PBE0-D3(BJ)/SMD//B3LYP-D4 gives Si–Ge bond cleavage in SiH2(GeH3)-GeH3 (a cluster model of SiGe) by aqueous F⁻ in the presence of NH4⁺ (3 extra explicit H2O, [preassociated etchant] = 1 M, associative mechanism) (remark: this method missed its lab check) a ΔG of the product complex vs. separated reactants (25 °C) of 6.4 kJ mol⁻¹.
ωB97M-V/SMD//B3LYP-D4 gives the aqueous cleavage of the Si-N bond of Si(OH)F2-NHSiH3 (a cluster model of silicon nitride) by HO2⁻ (keeping its O-O bond) (3 further explicit waters, etchant at 1 mol/L, associative path) (remark: this method missed its lab check) a ΔG of the product complex vs. separated reactants (25 °C) of -59.7 kJ mol⁻¹.
ωB97M-V/SMD//B3LYP-D4 predicts that HF2⁻ attack on a Si(GeH3)(OH)2-GeH3 cluster representing SiGe with Si–Ge bond rupture in aqueous medium (associative attack at 1 molar etchant, with 2 more water molecules included explicitly) (remark: this method missed its lab check) has a ΔG of the product complex vs. separated reactants (25 °C) of -95.6 kJ mol⁻¹.
PBE0-D3(BJ)/SMD//B3LYP-D4 predicts that the aqueous reaction Ti(OSiH3)2(OH)-OSiH3 + HF (Ti–O cleavage, Ti silicate cluster model) (3 additional explicit water molecules, 1 M etchant, pathway in which the metal first binds the incoming group) (remark: this method missed its lab check; includes the metal's uptake of water; the metal may hold too few waters; forms with a further bridge, which can be much lower, were left out) has a ΔG of the product complex vs. separated reactants (25 °C) of 6.1 kJ mol⁻¹.